Simulation summary

When Fe2Co (#164) ((0001)-plane biaxial strain: -1.2%) is calculated with WC, the magnetic moment per atom is 2.22 μB per atom. We ran DFT (PBEsol) on SrPdAs (#187) (at the lattice parameters of BaPdAs) and found that its N(E) within ~0.2 eV of EF is 0.484 states/eV per atom, its mean carrier speed at the Fermi energy is 5.971 10⁵ m/s, its VRH shear modulus G is 24.65 GPa, its Young's modulus (Voigt–Reuss–Hill average) is 63.52 GPa, its C11 is 114.5 GPa and its C12 is 60.52 GPa. We ran DFT (PBEsol) on Cs2CuAuI6 (#139) (remark: doubtful) and found that its direction-averaged optical dielectric constant is 11.48 and its n_avg (long-wavelength limit, mean over directions) is 3.388. When aluminium telluride (#109) (uniaxial strain ∥ [110]: +3.6%, transverse dimensions constant) is calculated with DFT (PBEsol), the energy relative to the unstrained structure is 4.668 meV atom⁻¹ and the longitudinal stress in uniaxial tension (+) or compression (−) is 1.202 GPa. We ran DFT (r2SCAN) on ZnGa2GeO6 (P4/mmm) and found that its ΔEf is -0.81 eV atom⁻¹. When MoSeTe (#2) is calculated with mTASK, the N(E) within ~0.4 eV of EF is 0.286 states/eV per atom. When AuZn5 (#216) is calculated with TPSS (remark: doubtful: it includes the strain energy of another functional's geometry), the ΔEf is -0.02 eV atom⁻¹. We ran SCAN on TaMoN (#129) (under 6 GPa pressure) and found that its N(E) within ~0.2 eV of EF is 0.255 states/eV per atom.